{"compound": "MgBi2O6", "space_group": "P42/mnm, #136", "system": "-0.5% (001) biaxial strain", "method": "GGA-PBEsol", "strain energy [meV/atom]": 0.412, "mean biaxial stress (tension positive) [GPa]": -1.040}
{"compound": "Cs2Al2As2S", "space_group": "C2/m", "system": "at 2 GPa", "method": "WC", "atomic volume [Å³/atom]": 27.1}